First-principles data

We ran r2SCAN on an In atom (bonded to 6 O; 2.97 Å from the defect) at interstitial H (charge -1; as H on metal; nearest metals Ga at 1.8 Å, In at 2.0 Å, Ga at 2.9 Å, In at 2.9 Å and In at 3.0 Å) in InGaZnO4 with an amorphous structure (remark: such values missed their lab check, which had only other elements; a learned potential made the glass; usually not the lowest form at this charge) and found that its ¹¹⁵In NMR quadrupolar coupling parameter C_Q is -135 MHz and its quadrupolar asymmetry parameter ηQ is 0.79.